Simulation summary

formula  space group  system  functional  remark  result
WTaS4  P-6m2  -  r2SCAN+rVV10  -  D(E) averaged from about 0.2 eV below to about 0.2 eV above E_F 0.373 states/eV per atom
Pb2NbSnO6  P4/mmm  -  DFT-r2SCAN  -  D(E) averaged from about 0.2 eV below to about 0.2 eV above E_F 0.360 states/eV per atom
AlB2-type YB₂  -  -  DFT-PBE  -  D(E) averaged from about 0.2 eV below to about 0.2 eV above E_F 0.316 states/eV per atom; mean Fermi velocity ⟨v_F⟩ 6.142 10⁵ m/s
VMo₂Si₆  Fmmm  -1.5% biaxial strain parallel to (100)  RPBE  -  D(E) averaged from about 0.2 eV below to about 0.2 eV above E_F 0.345 states/eV per atom
YAl2Si2  P-3m1  +2.4% uniaxial strain along [1-100], other dimensions held  DFT-PBE  -  D(E) averaged from about 0.2 eV below to about 0.2 eV above E_F 0.318 states/eV per atom; strain energy 4.512 meV/atom; uniaxial stress (tension positive) 2.953 GPa
Th₃Si₂  P4/mbm  +1% biaxial strain parallel to (100)  DFT-r2SCAN  -  D(E) averaged from about 0.2 eV below to about 0.2 eV above E_F 0.819 states/eV per atom; strain energy 2.943 meV/atom; mean in-plane stress (negative in compression) 1.716 GPa
A15 Nb3Al  Pm-3n  -  DFT-PBEsol  -  D(E) averaged from about 0.2 eV below to about 0.2 eV above E_F 1.464 states/eV per atom
ordered Sn₀.₂₅Si₀.₂₅Ge₀.₅  R3m  +2.4% [0001] uniaxial strain  DFT (LDA)  -  D(E) averaged from about 0.2 eV below to about 0.2 eV above E_F 0.082 states/eV per atom
Li₂RuAl  F-43m  -  DFT-r2SCAN  -  D(E) averaged from about 0.2 eV below to about 0.2 eV above E_F 0.360 states/eV per atom; mean Fermi velocity ⟨v_F⟩ 5.893 10⁵ m/s
NbMoS₂Se₂  P3m1  +0.8% biaxial strain parallel to (0001)  GFN1-xTB (tight binding)  -  D(E) averaged from about 0.2 eV below to about 0.2 eV above E_F 0.791 states/eV per atom; strain energy 1.140 meV/atom; mean in-plane stress (negative in compression) 1.139 GPa
WN  P6₃mc  -  BLYP  -  D(E) averaged from about 0.2 eV below to about 0.2 eV above E_F 0.684 states/eV per atom; mean Fermi velocity ⟨v_F⟩ 3.617 10⁵ m/s
TaZrC₂  R-3m  at the lattice parameters of HfZrC₂  DFT-PBEsol  -  D(E) averaged from about 0.2 eV below to about 0.2 eV above E_F 0.266 states/eV per atom
Cs₂AgBiCl₆  P4/mmm  at p = 6 GPa  DFT-PBE  -  D(E) averaged from about 0.2 eV below to about 0.2 eV above E_F 0.112 states/eV per atom
ordered ZrTa₀.₅Nb₀.₅N₂  Pmm2  +2% biaxial strain parallel to (001)  LDA (VWN)  -  D(E) averaged from about 0.2 eV below to about 0.2 eV above E_F 0.335 states/eV per atom
TaW  Cmme  +1% biaxial strain parallel to (100)  DFT-PBEsol  -  D(E) averaged from about 0.2 eV below to about 0.2 eV above E_F 0.716 states/eV per atom; mean Fermi velocity ⟨v_F⟩ 5.848 10⁵ m/s; strain energy 3.681 meV/atom; mean in-plane stress (negative in compression) 3.778 GPa
AuInSn₂  P-6m2  -  DFT (LDA)  doubtful  D(E) averaged from about 0.2 eV below to about 0.2 eV above E_F 0.426 states/eV per atom
rock-salt TiN  Fm-3m  -  SCAN  -  D(E) averaged from about 0.2 eV below to about 0.2 eV above E_F 0.396 states/eV per atom; mean Fermi velocity ⟨v_F⟩ 7.467 10⁵ m/s
SnCd₂Se₂Te  P3m1  -  PW91  -  D(E) averaged from about 0.2 eV below to about 0.2 eV above E_F 0.142 states/eV per atom
SnAs2P2I2  R3m  -  DFT (LDA)  doubtful  D(E) averaged from about 0.2 eV below to about 0.2 eV above E_F 0.213 states/eV per atom
L21 CrFe₂Al  -  -  DFT-PBEsol  -  D(E) averaged from about 0.2 eV below to about 0.2 eV above E_F 1.166 states/eV per atom; mean Fermi velocity ⟨v_F⟩ 1.170 10⁵ m/s; spin polarisation in the vicinity of the Fermi level 79.12 %; largest on-site spin moment 0.970 Bohr magnetons
ordered Hf₀.₈Zr₀.₂N  R-3m  at p = 9 GPa  LAK  -  D(E) averaged from about 0.2 eV below to about 0.2 eV above E_F 0.282 states/eV per atom
TaMoS₃Se  P3m1  -  PBE+D3(BJ)  -  D(E) averaged from about 0.2 eV below to about 0.2 eV above E_F 0.429 states/eV per atom
ordered Ta₀.₂₅Nb₀.₇₅N  Pmm2  -  DFT (LDA)  -  D(E) averaged from about 0.2 eV below to about 0.2 eV above E_F 0.206 states/eV per atom
B1 InN  -  -  DFT-PBE  doubtful  D(E) averaged from about 0.2 eV below to about 0.2 eV above E_F 0.013 states/eV per atom